In4As2PSb (I-4, tetragonal) (biaxially strained by +1% in the (001) plane) was studied in r²SCAN (remark: without LO-TO splitting), where its highest Γ-point phonon frequency equals 291 cm^-1.